{"compound": "Ir₃Sr₂O₈", "space_group": "#12", "method": "r²SCAN", "maximum on-site magnetic moment [μB]": 0.40, "magnetization [T]": 0.00}